Calculated properties

Task: estimate the HSE06 result for triclinic MgGa₂SSe₃ [P1, no. 1] (uniaxially strained by +2% along [001], zero transverse strain) (remark: doubtful: two programs disagree under PBEsol).
Answer: minimum distance from Ga to its nearest neighbors 2.304 Å

Task: estimate the HSE06 result for monoclinic ordered In₀.₆₂₅Ga₀.₃₇₅P₀.₅As₀.₅ [Cm, no. 8].
Answer: minimum distance from Ga to its nearest neighbors 2.391 Å and distance from Ga to its farthest first-shell neighbor 2.497 Å

Q: What does HSE06 give for β-Ga₂Se₃?
A: The minimum distance from Ga to its nearest neighbors is 2.337 Å and the distance from Ga to its farthest first-shell neighbor is 2.472 Å.

Task: estimate the r2SCAN result for monoclinic ordered Na₂Al₀.₅Ga₀.₅F₅ [C2/m, no. 12] (remark: doubtful: two programs disagree under PBEsol).
Answer: minimum distance from Ga to its nearest neighbors 1.889 Å and distance from Ga to its farthest first-shell neighbor 1.904 Å

Q: What does HSE06 give for wolframite-type GaTaO₄?
A: The minimum distance from Ga to its nearest neighbors is 1.957 Å and the distance from Ga to its farthest first-shell neighbor is 2.045 Å.

Q: What does r2SCAN give for Ga7AlN4P4 [P3m1] (+2.25% shear strain between [0001] and [11-20]) (remark: doubtful: the differences between the cells may be largely numerical noise or rounding)?
A: The minimum distance from Ga to its nearest neighbors is 1.942 Å and the distance from Ga to its farthest first-shell neighbor is 2.356 Å.

Q: What does r2SCAN give for monoclinic SbGa₃Se₄Te₂ [Cm, no. 8]?
A: The minimum distance from Ga to its nearest neighbors is 2.377 Å and the distance from Ga to its farthest first-shell neighbor is 2.671 Å.

Q: What does HSE06 give for monoclinic Sr₃Ga₂As₄ [C2/c, no. 15]?
A: The minimum distance from Ga to its nearest neighbors is 2.472 Å and the distance from Ga to its farthest first-shell neighbor is 2.548 Å.

Q: What does r2SCAN give for monoclinic ordered Ga₂Si₀.₇₅Ge₀.₂₅O [C2, no. 5]?
A: The minimum distance from Ga to its nearest neighbors is 2.070 Å and the distance from Ga to its farthest first-shell neighbor is 2.084 Å.

Q: What does r2SCAN give for orthorhombic ordered In₀.₅Ga₀.₅S₀.₅Te₀.₅ [Ima2, no. 46] (at p = 6 GPa) (remark: doubtful)?
A: The minimum distance from Ga to its nearest neighbors is 3.095 Å.

Q: What does PBEsol give for In5GaAl2Sb8 [Cm]?
A: The minimum distance from Ga to its nearest neighbors is 2.897 Å and the distance from Ga to its farthest first-shell neighbor is 3.301 Å.

Task: estimate the HSE06 result for orthorhombic Ga₂STe₂ [Imm2, no. 44] (+0.75% isotropic strain within the (100) plane) (remark: doubtful: two programs disagree under PBEsol).
Answer: minimum distance from Ga to its nearest neighbors 2.230 Å and distance from Ga to its farthest first-shell neighbor 2.230 Å

Q: What does r2SCAN give for monoclinic SnGa₄S₇ [Pc, no. 7]?
A: The minimum distance from Ga to its nearest neighbors is 2.222 Å and the distance from Ga to its farthest first-shell neighbor is 2.343 Å.